| Compound | Space group | Case | Theory | Result |
|---|---|---|---|---|
| C12H12CrO6 | R3 | under 1 GPa | r2SCAN+D3(BJ) | computed minimum direct energy gap 3.583 eV |
| HfSn4S4Se6 | P3m1 | - | HSE06+D3 | volumetric mass density 5.524 g/cm³; mean NN distance 2.622 Å; lattice parameter a 3.735 Å; lattice parameter c 31.23 Å; average Hf-site bond length (6 nearest neighbors) 2.610 Å |